[r2SCAN+rVV10] SiH4 adsorbed on a free sheet of graphene, coverage 0.77 per nm², intact: nearest nonbonded approach of adsorbate Si to surface C = 3.43 angstrom, largest Si-H bond length change upon adsorption = 0.002 angstrom